crystal  case  method  remark  Hubbard U of the defect level, U_eff, with q = 0 as the middle charge state [eV]
N on O's site near the interface of SiO2 on the polar faces of Al0.25Ga0.75N  5.5 Å into the amorphous SiO2 from interface 2, the N face, (000-1), of Al0.25Ga0.75N against SiO2, at a site bonded to 2 Si  HSE  one site in one model; its depth differs with its charge; this method missed its lab check  0.24